DFT results

When ZnH2 (space group I-42d) is calculated with DD-r2SCANH with spin-orbit coupling, the DD-r²SCANH direct–fundamental gap difference Eg,dir − Eg is 1.20 eV.
When the (10-10) surface of PtTe (space group P63/mmc) is calculated with r2SCAN, the workfunction is 4.79 eV.